1. Cd3HgF8 (Pm): DFT-PBEsol bulk modulus 72 GPa
2. ordered W0.5Mo1.5Ta (Cmm2): SevenNet-l3i5 (machine-learned potential) bulk modulus 244 GPa
3. LiCuInAlSe4 (I-4): HISS bulk modulus 51 GPa
4. Hf2Se4Br3Cl (P1): PET-OMAD-S+D3(BJ) (machine-learned potential) bulk modulus 31 GPa
5. Sb3AsO4F4 (P1): r²SCAN+D3(BJ) (remark: doubtful: it relaxed to a cell whose proportions differ from the given one's by over 8%) bulk modulus 14 GPa
6. ordered RhSn1.5Si0.5 (Fmm2): DFT-PBEsol bulk modulus 138 GPa
7. CoAgSn4 (P4/mmm): DFT-PBEsol bulk modulus 76 GPa
8. CsPbInCl6 (P312): DFT-PBEsol bulk modulus 13 GPa
9. LaMgAsO (P4/nmm): SevenNet-0 (machine-learned potential) bulk modulus 68 GPa
10. Lu2AuZn (Pm): MACE-MPA-0 (machine-learned potential) bulk modulus 70 GPa
11. Al2SeSH2 (P1): rVV10 bulk modulus 18 GPa
12. LuSc3Hf2C4 (C2): DFT-PBEsol bulk modulus 136 GPa
13. BaSrSe2O8 (P-3m1): DFT-PBEsol bulk modulus 48 GPa
14. HfZrPtSe3STe2 (Cm): rVV10 bulk modulus 34 GPa
15. HfAuAl (F-43m): PET-OMAD-S (machine-learned potential) bulk modulus 136 GPa
16. V2AlO (P63/mmc): DFT-PBEsol bulk modulus 203 GPa
17. Co2PtAl3 (P4/mmm): hybrid DFT (HSE06) bulk modulus 203 GPa
18. Ta3MoSnP3 (Amm2): DFT-PBEsol bulk modulus 185 GPa
19. ScAl2B6 (P6/mmm): PET-OMat-S (machine-learned potential) bulk modulus 207 GPa
20. Ta2CoP (Amm2): DFT-PBEsol bulk modulus 252 GPa
21. ordered Ta0.5Nb1.5Ni (Amm2): DFT-PBEsol bulk modulus 204 GPa
22. BaSrS2O8 (R-3): MACE-MPA-0+D3(BJ) (machine-learned potential) bulk modulus 43 GPa
23. Co5Si (Cmmm): DFT (r2SCAN) (remark: doubtful) bulk modulus 183 GPa
24. TlGaO2Cl2 (C2/c): rVV10 bulk modulus 36 GPa
25. TiAs2O6F2 (P-3): rVV10 bulk modulus 29 GPa
26. CaAlYZn (P4mm): PET-OMat-S (machine-learned potential) bulk modulus 47 GPa
27. SnPb3CGe3 (P3m1): hybrid DFT (HSE06) bulk modulus 53 GPa
28. La3MgN (P4/mmm): PET-OMat-S (machine-learned potential) bulk modulus 32 GPa
29. HfSH2 (R3m): DFT-PBEsol bulk modulus 132 GPa
30. TiMoN2 (Pmmn): PET-OMat-S (machine-learned potential) bulk modulus 302 GPa
31. NbRuCu (P63/mmc): MACE-MPA-0 (machine-learned potential) bulk modulus 233 GPa
32. ordered YSb0.2P0.8 (Immm): DFT-PBEsol bulk modulus 85 GPa